Computed values

At the r2SCAN level, tetragonal Si5Ge (I-4m2, tetragonal) shows a formation energy from the elements of 0.01 eV/atom.
At the r2SCAN level, 9R perovskite BaSiO3 (-4.5% uniaxial strain along [1-100], other dimensions held) (remark: without LO-TO splitting) shows a maximum zone-center phonon frequency (no LO-TO splitting) of 832 cm⁻¹.
At the HSE06 level, K2SeO4 (I4/mmm) (on the lattice of K2TeO4) shows a theoretical minimum direct band gap of 2.307 eV.
According to r2SCAN, triclinic CdHg5S2Se4 (P1, triclinic) (+1% biaxial strain in the (001) plane) has a d_max from Se to its first coordination shell of 2.688 Å and a strain perpendicular to the (001) plane of -1.093 %.